Calculated properties

Q: What does PBEsol give for the band of the rock of CH3 bonded to C (mixed with the rock of CH3 bonded to N; the higher in wavenumber of 2 such; one mode per cell) at the reacting site before the step O-H* + (O)2Hf(NEtMe)2* → (O)3Hf(NEtMe)* + HNEtMe (earlier: Hf(NEtMe)4 binds at O-H and loses NEtMe as HNEtMe, then the grafted group loses NEtMe as HNEtMe to another O-H) on amorphous SiO2 with 4.1 OH per nm² (1.5 nm² cell) (remark: not checked against measurements; one small patch, and a learned potential made the glass)?
A: The IR band intensity per simulation cell (electric field along the surface normal) is 0.5 km/mol.